First-principles data

DFT (LDA) predicts that PbSiPAs (space group R3m) (at 8 GPa) (remark: doubtful) has an electronic density of states near the Fermi level (within about 0.2 eV) of 0.272 states/eV per atom.
DFT-PBEsol predicts that In2AlP2As (space group Imm2) (-3% uniaxial strain along [010]) has an atomic volume of 24 Å3/atom.
DFT-PBEsol predicts that TiZrN2 (space group P2/m) (uniaxial strain ε = +1.2% along [001]) has an a-axis lattice constant of 5.360 angstrom, a lattice parameter b of 3.093 angstrom, a cell parameter along the c axis of 10.43 angstrom, a ρ of 6.520 g/cm³, an average nearest-neighbor distance of 2.170 angstrom and a minimum first-shell coordination distance d_min of Ti of 2.117 angstrom.
HSEsol predicts that GeTiO3 (space group R-3) has a calculated energy gap of 2.1 eV.
DFT-PBEsol gives Ga6P4SbAs (space group Pm) (-1.2% biaxial strain parallel to (001)) a longest Sb–X distance (X = first-shell neighbor) of 2.588 angstrom and a lattice strain perpendicular to the (001) planes of 0.566 %.
DFT-PBE gives AlNi3Fe3Sb (space group Amm2) (-1.5% biaxial strain parallel to (001)) a magnetic moment per atom of 0.8 μ_B/atom.
DFT-r2SCAN predicts that AlCu (space group P4/mmm) (remark: doubtful: it relaxed to a cell whose proportions differ from the given one's by over 8%) has an electronic density of states near the Fermi level (within about 0.2 eV) of 0.274 states/eV per atom and a mean Fermi speed of 9.429 10⁵ m/s.
DFT-r2SCAN gives Sn4Ge3Si3 (space group Imm2) (+1.5% uniaxial strain along [001]) an electronic density of states near the Fermi level (within about 0.2 eV) of 0.054 states/eV per atom.
DFT-r2SCAN predicts that RbAu3BrICl2 (space group P4/mmm) (remark: doubtful: it includes the strain energy of another functional's geometry) has a formation energy from the elements of -0.3 eV per atom.
HSE06@PBE predicts that Al2BiLuO6 (space group P4/mmm) (at 5 GPa) has a calculated lowest direct band-gap energy E_dir of 4.668 eV.
PBE+D3 predicts that Sn3C2Ge (space group Imm2) has a formation energy from the elements of 0.8 eV per atom.
DFT-PBE gives SnGe (space group P3m1) an a-axis lattice constant of 4.387 angstrom, a cell parameter along the c axis of 14.41 angstrom, a ρ of 5.293 g/cm³, an average nearest-neighbor distance of 2.667 angstrom and a shortest interatomic distance involving Sn of 2.661 angstrom.
MS2 gives wurtzite boron arsenide a polycrystalline shear modulus in the Voigt-Reuss-Hill approximation of 138.4 GPa, a modulus of elasticity (Hill average) of 316.6 GPa, a stiffness matrix element C11 of 350.2 GPa, a stiffness matrix element C12 of 60.45 GPa and a stiffness matrix element C13 of 29.50 GPa. Experiment gives BAs (cubic, F-43m) a Young's modulus of 388 GPa (single crystal). Experiment gives BAs (zincblende, F-43m) a shear modulus of 128 GPa (single crystal, averaged).
DFT (LDA) predicts that a 2D sheet of SnZrS4 has an electron affinity of 6.5 eV.
CHGNet 0.3.0 (machine-learned potential) gives Pt3TeO6 (space group R3) (remark: doubtful: it relaxed to a cell whose proportions differ from the given one's by over 8%) a polycrystalline shear modulus in the Voigt-Reuss-Hill approximation of 18.25 GPa, a modulus of elasticity (Hill average) of 47.68 GPa, a stiffness matrix element C11 of 139.0 GPa, a stiffness matrix element C12 of 46.38 GPa, a stiffness matrix element C13 of 13.88 GPa and a stiffness matrix element C33 of 35.18 GPa.
DFT-PBE predicts that AlPtCo2 (space group Pmmm) ((100)-plane biaxial strain: +1.6%, cell clamped out of plane) has an electronic density of states near the Fermi level (within about 0.2 eV) of 1.238 states/eV per atom, a mean Fermi speed of 2.212 10⁵ m/s, a spin polarisation of the electronic states near the Fermi level of -68.25 % and a maximum local spin moment of 1.263 Bohr magnetons.